Computed values

Within r²SCAN + transition-state theory with r²SCAN vibrations, Al$_{4}$Ca (space group I4/mmm, no. 139) (0.2 at.% excess Ca) (remark: this method missed its lab check on diffusion in compounds; a lower path may exist) is found to have an Arrhenius activation energy of the c-axis mass-transport diffusion coefficient of Al (not the tracer coefficient) at 300 °C of 0.64 eV, a lg D of Al parallel to c at 100 °C, mass-transport diffusivity rather than tracer diffusivity, D in cm² s⁻¹ of -12.0, a lg D of Al parallel to c at 300 °C, mass-transport diffusivity rather than tracer diffusivity, D in cm² s⁻¹ of -8.9, a lg D of Al parallel to c at 400 °C, mass-transport diffusivity rather than tracer diffusivity, D in cm² s⁻¹ of -8.1, a pre-exponential factor of the net-transport (non-tracer) diffusion coefficient of Al along the c axis of 0.0005 cm²/s and an activation volume ΔV* of the net-transport diffusion coefficient of Al along c (not the tracer coefficient) of -0.24 atomic volumes.